DFT results

According to HSE12s, CsKMgPb [Ama2] has a computed energy band gap of 0.17 eV. At the optB88-vdW level, TaLiTe2 [P63/mmc] shows an elastic modulus C13 of 32.87 GPa, an elastic modulus C33 of 82.46 GPa, an elastic modulus C44 of 33.00 GPa, a Poisson's ratio (Voigt–Reuss–Hill average) of 0.241, a longitudinal sound velocity vl (polycrystalline) of 3.602 km s⁻¹ and a shear sound speed (polycrystalline) of 2.103 km s⁻¹. At the HLE17 level, CrCsO2 [Fd-3m] shows a net magnetization of 0.75 μB/atom. At the DFT-PBEsol level, InCoMn2 [F-43m] (+3.6% biaxial strain in the (001) plane, other dimensions held) (remark: doubtful) shows a mL (most magnetic element) of 0.016 μB, a strain energy of 25.91 meV per atom and an average in-plane stress (tensile positive) of 7.574 GPa.